Computed values

At the HSE06 + spin-orbit coupling level, HgCd2S3 [Cc] shows a 900 K intrinsic carrier concentration of 3e+15 cm^-3.

At the r2SCAN + spin-orbit coupling level, Bi2CaTe4 [R-3m] (remark: The undoped crystal's own electrons and holes change the coefficient by 10 μV/K or more up to 10¹⁸ per cm³ at 300 K, up to 10¹⁹ at 600 K and up to 10²⁰ at 900 K, and the second set's often at heavier doping and lower temperature too. Those values, of which some even have their sign reversed, hang on the gap, and on giving electrons and holes the same relaxation time. r2SCAN usually makes a gap too narrow. HSE06 gives these bands a gap of 0.16 eV) shows a 300 K intrinsic carrier concentration of 5.1e+17 cm^-3, a 600 K intrinsic carrier concentration of 4.8e+18 cm^-3 and a 900 K intrinsic carrier concentration of 1.6e+19 cm^-3.

According to r2SCAN + spin-orbit coupling, SnRb2As2 [Ibam] (remark: The undoped crystal's own electrons and holes change the coefficient by 10 μV/K or more up to 10¹⁸ per cm³ at 900 K, and the second set's often at heavier doping and lower temperature too. Those values hang on the gap, and on giving electrons and holes the same relaxation time. r2SCAN usually makes a gap too narrow. HSE06 gives these bands a gap of 1.59 eV) has a 600 K intrinsic carrier concentration of 4.6e+14 cm^-3 and a 900 K intrinsic carrier concentration of 8.5e+16 cm^-3.

At the r2SCAN + spin-orbit coupling level, Mo2Te3Se [P3m1] (remark: The undoped crystal's own electrons and holes change the coefficient by 10 μV/K or more up to 10¹⁸ per cm³ at 600 K and up to 10¹⁹ at 900 K, and the second set's often at heavier doping and lower temperature too. Those values, of which some even have their sign reversed, hang on the gap, and on giving electrons and holes the same relaxation time. r2SCAN usually makes a gap too narrow. HSE06 gives these bands a gap of 0.94 eV) shows a 300 K intrinsic carrier concentration of 2e+14 cm^-3, a 600 K intrinsic carrier concentration of 3.1e+17 cm^-3 and a 900 K intrinsic carrier concentration of 5.1e+18 cm^-3.

At the r2SCAN + spin-orbit coupling level, defect chalcopyrite CdGa2Te4 [I-4] shows a 900 K intrinsic carrier concentration of 1.5e+16 cm^-3.

At the HSE06 + spin-orbit coupling level, SnHgAg2Se3S [Cm] shows a 300 K intrinsic carrier concentration of 5e+13 cm^-3, a 600 K intrinsic carrier concentration of 4.9e+16 cm^-3 and a 900 K intrinsic carrier concentration of 7e+17 cm^-3.

At the r2SCAN + spin-orbit coupling level, Al3CuAs2Se2 [P-4m2] (remark: The undoped crystal's own electrons and holes change the coefficient by 10 μV/K or more up to 10¹⁸ per cm³ at 900 K, and the second set's often at heavier doping and lower temperature too. Those values hang on the gap, and on giving electrons and holes the same relaxation time. r2SCAN usually makes a gap too narrow. HSE06 gives these bands a gap of 1.97 eV) shows a 900 K intrinsic carrier concentration of 4.3e+16 cm^-3.

At the r2SCAN + spin-orbit coupling level, Cu3RbS2 [C2/m] (remark: The undoped crystal's own electrons and holes change the coefficient by 10 μV/K or more up to 10¹⁹ per cm³ at 900 K, and the second set's often at heavier doping and lower temperature too. Those values hang on the gap, and on giving electrons and holes the same relaxation time. r2SCAN usually makes a gap too narrow. HSE06 gives these bands a gap of 1.54 eV) shows a 600 K intrinsic carrier concentration of 3.2e+16 cm^-3 and a 900 K intrinsic carrier concentration of 7.7e+17 cm^-3.

According to HSE06 + spin-orbit coupling, RuBiTe [P2_1/c] has a 600 K intrinsic carrier concentration of 6.1e+16 cm^-3 and a 900 K intrinsic carrier concentration of 2e+18 cm^-3.

According to HSE06 + spin-orbit coupling, BiLaOS2 [P4/nmm] has a 600 K intrinsic carrier concentration of 1.3e+17 cm^-3 and a 900 K intrinsic carrier concentration of 1.8e+18 cm^-3.

At the r2SCAN + spin-orbit coupling level, LiSi [I41/a] (remark: The undoped crystal's own electrons and holes change the coefficient by 10 μV/K or more up to 10¹⁹ per cm³ at 300 K, up to 10²⁰ at 600 K and up to 10²⁰ at 900 K, and the second set's often at heavier doping and lower temperature too. Those values, of which some even have their sign reversed, hang on the gap, and on giving electrons and holes the same relaxation time. r2SCAN usually makes a gap too narrow. HSE06 gives these bands a gap of 0.23 eV) shows a 300 K intrinsic carrier concentration of 4.1e+18 cm^-3, a 600 K intrinsic carrier concentration of 2.3e+19 cm^-3 and a 900 K intrinsic carrier concentration of 6.4e+19 cm^-3.

According to r2SCAN + spin-orbit coupling, silver plumbite (Ag2PbO2) [C2/c] has a 900 K intrinsic carrier concentration of 1.4e+16 cm^-3.

At the r2SCAN + spin-orbit coupling level, ZnCa2SbN [P4/mmm] (remark: The undoped crystal's own electrons and holes change the coefficient by 10 μV/K or more up to 10²¹ per cm³ at 300 K, up to 10²¹ at 600 K and up to 10²¹ at 900 K, and the second set's often at heavier doping and lower temperature too. Those values hang on the overlap, and on giving electrons and holes the same relaxation time. r2SCAN can close a real gap. HSE06 gives these bands no gap) shows a 300 K intrinsic carrier concentration of 3.5e+20 cm^-3, a 600 K intrinsic carrier concentration of 3.8e+20 cm^-3 and a 900 K intrinsic carrier concentration of 4.1e+20 cm^-3.

According to HSE06 + spin-orbit coupling, MoSeS [P-3m1] has a 900 K intrinsic carrier concentration of 8.4e+16 cm^-3.

According to HSE06 + spin-orbit coupling, SnGe3S4 [Pm] has a 900 K intrinsic carrier concentration of 2e+16 cm^-3.

According to r2SCAN + spin-orbit coupling, Tl3SbS4 [P-1] has a 900 K intrinsic carrier concentration of 1.4e+16 cm^-3.

According to HSE06 + spin-orbit coupling, Ag2BaSiTe2Se2 [C2] has a 600 K intrinsic carrier concentration of 2.2e+15 cm^-3 and a 900 K intrinsic carrier concentration of 8.6e+16 cm^-3.

At the HSE06 + spin-orbit coupling level, Sn2SeS3 [Cm] shows a 900 K intrinsic carrier concentration of 3.9e+15 cm^-3.

At the HSE06 + spin-orbit coupling level, Sc2GeSe4 [Fd-3m] shows a 600 K intrinsic carrier concentration of 3.5e+15 cm^-3 and a 900 K intrinsic carrier concentration of 3.1e+17 cm^-3.

At the HSE06 + spin-orbit coupling level, TiLa4O4Se4 [C2/m] shows a 900 K intrinsic carrier concentration of 5.8e+16 cm^-3.

According to HSE06 + spin-orbit coupling, BiSbTe [Pnma] has a 300 K intrinsic carrier concentration of 3e+19 cm^-3, a 600 K intrinsic carrier concentration of 6.5e+19 cm^-3 and a 900 K intrinsic carrier concentration of 1.2e+20 cm^-3.

According to r2SCAN + spin-orbit coupling, Ta3Sb [Pm-3n] (remark: The undoped crystal's own electrons and holes change the coefficient by 10 μV/K or more up to 10²¹ per cm³ at 300 K, up to 10²¹ at 600 K and up to 10²¹ at 900 K, and the second set's often at heavier doping and lower temperature too. Those values hang on the overlap, and on giving electrons and holes the same relaxation time. HSE06 gives these bands no gap) has a 300 K intrinsic carrier concentration of 6.7e+20 cm^-3, a 600 K intrinsic carrier concentration of 8.1e+20 cm^-3 and a 900 K intrinsic carrier concentration of 1e+21 cm^-3.

According to r2SCAN + spin-orbit coupling, Pb2Te3 [C2/c] (remark: The undoped crystal's own electrons and holes change the coefficient by 10 μV/K or more up to 10¹⁸ per cm³ at 300 K, up to 10¹⁹ at 600 K and up to 10²⁰ at 900 K, and the second set's often at heavier doping and lower temperature too. Those values hang on the gap, and on giving electrons and holes the same relaxation time. r2SCAN usually makes a gap too narrow. HSE06 gives these bands a gap of 0.42 eV) has a 300 K intrinsic carrier concentration of 7.7e+16 cm^-3, a 600 K intrinsic carrier concentration of 4.6e+18 cm^-3 and a 900 K intrinsic carrier concentration of 2.6e+19 cm^-3.

At the r2SCAN + spin-orbit coupling level, Bi2TbLi3 [P-3m1] (remark: The undoped crystal's own electrons and holes change the coefficient by 10 μV/K or more up to 10²⁰ per cm³ at 300 K, up to 10²⁰ at 600 K and up to 10²⁰ at 900 K, and the second set's often at heavier doping and lower temperature too. Those values, of which some even have their sign reversed, hang on the overlap, and on giving electrons and holes the same relaxation time. r2SCAN can close a real gap. In the DFT code and without spin-orbit coupling, HSE06 gives these bands a gap of 0.02 eV) shows a 300 K intrinsic carrier concentration of 1.6e+20 cm^-3, a 600 K intrinsic carrier concentration of 1.8e+20 cm^-3 and a 900 K intrinsic carrier concentration of 2.3e+20 cm^-3.

According to r2SCAN + spin-orbit coupling, 2H-tungsten disulphide (remark: The undoped crystal's own electrons and holes change the coefficient by 10 μV/K or more up to 10¹⁸ per cm³ at 900 K, and the second set's often at heavier doping and lower temperature too. Those values hang on the gap, and on giving electrons and holes the same relaxation time. r2SCAN usually makes a gap too narrow. HSE06 gives these bands a gap of 1.60 eV) has a 600 K intrinsic carrier concentration of 1.3e+15 cm^-3 and a 900 K intrinsic carrier concentration of 1.1e+17 cm^-3.

At the HSE06 + spin-orbit coupling level, RhBa4SbO8 [Cmmm] shows a 900 K intrinsic carrier concentration of 3.7e+15 cm^-3.

According to HSE06 + spin-orbit coupling, chalcopyrite ZnGeSb2 [I-42d] has a 300 K intrinsic carrier concentration of 4e+14 cm^-3, a 600 K intrinsic carrier concentration of 1.7e+17 cm^-3 and a 900 K intrinsic carrier concentration of 1.9e+18 cm^-3.

According to HSE06 + spin-orbit coupling, AlSiSe [R-3m] has a 900 K intrinsic carrier concentration of 2.1e+15 cm^-3.

According to HSE06 + spin-orbit coupling, YSc2N3 [P-3m1] has a 600 K intrinsic carrier concentration of 6.9e+15 cm^-3 and a 900 K intrinsic carrier concentration of 2.7e+17 cm^-3.

At the HSE06 level, PrTeCl [P4/nmm] shows a 600 K intrinsic carrier concentration of 2.2e+15 cm^-3 and a 900 K intrinsic carrier concentration of 1.1e+17 cm^-3.

According to r2SCAN + spin-orbit coupling, aluminum monoxycarbide (Al2CO) [R-3m] (remark: The undoped crystal's own electrons and holes change the coefficient by 10 μV/K or more up to 10¹⁸ per cm³ at 900 K, and the second set's often at heavier doping and lower temperature too. Those values hang on the gap, and on giving electrons and holes the same relaxation time. r2SCAN usually makes a gap too narrow. HSE06 gives these bands a gap of 1.76 eV) has a 900 K intrinsic carrier concentration of 4.4e+16 cm^-3.

At the r2SCAN + spin-orbit coupling level, Ba2TeSe3 [Immm] (remark: The undoped crystal's own electrons and holes change the coefficient by 10 μV/K or more up to 10²¹ per cm³ at 300 K, up to 10²¹ at 600 K and up to 10²¹ at 900 K, and the second set's often at heavier doping and lower temperature too. Those values, of which some even have their sign reversed, hang on the overlap, and on giving electrons and holes the same relaxation time. r2SCAN can close a real gap. HSE06 gives these bands no gap) shows a 300 K intrinsic carrier concentration of 1.1e+21 cm^-3, a 600 K intrinsic carrier concentration of 1.1e+21 cm^-3 and a 900 K intrinsic carrier concentration of 1.1e+21 cm^-3.